When C on O's site next to Sn on Hf's site in monoclinic HfO2 (P21/c) (charge +2, at a 3-fold site of O, C1 symmetry, local vibrational mode: the 2nd highest of 3) is calculated with r2SCAN (remark: its lab check passed, but had no case like this), the harmonic isotope shift ν(¹³C) − ν(¹²C) for substitution of the defect C atom is -23.4 cm⁻¹ and the Δω_harm (¹⁶O → ¹⁸O at an O site 1.39 Å from the defect C) is -9.9 cm⁻¹.
When the O_C-C_Si associate in 4H-SiC (P63mc, hexagonal) (4H polytype, charge +2, Cs symmetry, local vibrational mode: the 2nd highest of 2) is calculated with r2SCAN (remark: may lie within the host's longitudinal optical band), the harmonic isotope shift ν(¹³C) − ν(¹²C) for substitution of the defect C atom is -19.6 cm⁻¹.
We ran r2SCAN on Zn on Al's site next to interstitial H in α-Al2O3 (R-3c) (charge 0, C1 symmetry, local vibrational mode: the 3rd highest of 3, a bend or wag of H across its bond to O) and found that its Δω_harm (¹⁶O → ¹⁸O at an O site 0.99 Å from the defect H) is -3.9 cm⁻¹.
When the O_i-C_Si associate in alpha-quartz SiO2 (charge +1, C1 symmetry, local vibrational mode: the 2nd highest of 2) is calculated with r2SCAN (remark: its lab check passed, but had no case like this), the harmonic isotope shift ν(¹³C) − ν(¹²C) for substitution of the defect C atom is -39.1 cm⁻¹.
When Pt on Si's site next to interstitial H in diamond cubic Si (Fd-3m) (charge 0, Cs symmetry, local vibrational mode: the 3rd highest of 3, a bend or wag of H across its bond to Pt) is calculated with r2SCAN, the harmonic isotope shift for ²⁸Si → ³⁰Si at a nearby Si atom is -0.6 cm⁻¹.
When interstitial H in β-Si3N4 (P63/m) (charge -1, Cs symmetry, local vibrational mode: the highest of 3) is calculated with r2SCAN, the H→D isotope shift of the defect's harmonic vibrational frequency is -584.5 cm⁻¹ and the ν(H)/ν(D) (harmonic, H → D at the defect) is 1.392.
When the H_i-S_N associate in wurtzite GaN (P63mc, hexagonal) (charge 0, Cs symmetry, local vibrational mode: the 2nd highest of 3) is calculated with r2SCAN, the H→D isotope shift of the defect's harmonic vibrational frequency is -369.7 cm⁻¹ and the ν(H)/ν(D) (harmonic, H → D at the defect) is 1.371.
When Li on Zn's site next to Si on Ga's site in InGaZnO4 (P2/m) (Ga and Zn ordered in rows, charge 0, C1 symmetry, local vibrational mode: the 2nd highest of 4) is calculated with r2SCAN (remark: its lab check passed, but had no case like this), the harmonic vibrational frequency shift on substituting ³⁰Si for the defect's ²⁸Si is -11.0 cm⁻¹ and the Δω_harm (¹⁶O → ¹⁸O at an O site 1.64 Å from the defect Si) is -17.7 cm⁻¹.